crystal; symmetry; system; theory; remark; result
Al(C2H5)2(NH2) + NH3 → Al(C2H5)(NH2)2 + C2H6 (gas-phase protonolysis); -; -; ωB97M-V//ωB97X-D3(BJ); this method missed its lab check on activation energies; enthalpic barrier at 298 K from infinitely separated reactants along the singlet reaction path 33.2 kJ mol⁻¹
heavily doped InAs (F-43m) with 1.56% substitution of In by Y ([Y] = 2.8×10²⁰ cm⁻³); -; neutral dopant repeated periodically, cell clamped at the dopant-free r2SCAN+rVV10 lattice, SO coupling ignored; LAK on r2SCAN geometries; not checked against measurements; "center of gravity of the yttrium d level in the conduction band referenced to the valence band maximum 2.43 eV; onset of the Y d band within the conduction band, measured from the valence band top 2.23 eV; upper edge of the yttrium d resonance in the conduction band with respect to the valence-band maximum 2.60 eV; Y d-level occupancy (level in the CB) 0.0 %; projection of the conduction-band Y d level onto the Y atom 40 %"
gaseous ZrOBr2; -; name: dibromooxozirconium; binary-encounter-Bethe (BEB) theory on G0W0 levels//ωB97X-D3(BJ); not checked against measurements; "electron-impact total ionization cross section (TICS) at 12 eV 0.467 Å²; electron-impact total ionization cross section (TICS) at 15 eV 2.90 Å²; electron-impact total ionization cross section (TICS) at 20 eV 6.44 Å²; electron-impact total ionization cross section (TICS) at 30 eV 10.7 Å²; electron-impact total ionization cross section (TICS) at 50 eV 13.7 Å²; electron-impact total ionization cross section (TICS) at 70 eV 14.2 Å²"
InMe3 adsorbed on GaN(10-10), with one OH on each top Ga and one H on each top N; -; 1.01 intact molecules per nm²; rev-vdW-DF2//r2SCAN+rVV10; "not checked against measurements; at best metastable, as a reacted form is lower in r2SCAN+rVV10"; adsorption energy, negative when adsorption is favourable -0.82 eV
the reaction CoH(PF3)4* + H* → Co(PF3)4* + H2* on Si-terminated CoSi2(111) precovered with 8.1 H per nm²; -; 1.49 nm² cell; r2SCAN+rVV10//rev-vdW-DF2; "the same calculation in rev-vdW-DF2 missed its lab check on clean surfaces' barriers; the layer has a lower arrangement that the search missed; further bonds break past the saddle"; ETS − EIS, with the reactants adsorbed separately as the initial state 1.45 eV
ordered In0.5Al0.5P; P-4m2, no. 115; Zr(In) center, using elemental reference phases for the atomic chemical potentials; r2SCAN with HSE06 band edges; not checked against measurements; "formation energy ΔEf with the Fermi level at the center of the bandgap -0.23 eV; thermodynamically stable charge state at EF = E_VBM + Eg/2 1 e"
Ge-substituted GaP (F-43m, P-site dopant fraction 6.25%, dopant concentration 1.5×10²¹ cm⁻³); -; regularly spaced neutral dopants, constrained to the pristine r2SCAN cell, no SO coupling; HSE06 on r2SCAN geometries; this method missed its lab check; "optical effective mass of the undoped host at the same hole concentration in the rigid-band approximation 0.475 m₀; ħω_p (unscreened, undoped host in the RBA, equal hole density) 2.12 eV"
zinc-blende SiGe; F-43m; Mn on Si's site, an ordered alloy, charge 0, spin 3/2, about C3v symmetry, nucleus: Si with 4 Ge at 2.38 to 2.40 Å, 3.92 Å from the atom with the most spin, mean of 3 alike; HSE06; "may be spin-contaminated; sensitive to the k-mesh; the isotropic part lacks core polarization"; "smallest-magnitude principal value of the ²⁹Si hyperfine tensor -3.66 MHz; ²⁹Si A-tensor principal component of second-largest magnitude -4.18 MHz; ²⁹Si HF tensor principal value Aii (largest in magnitude) -4.84 MHz"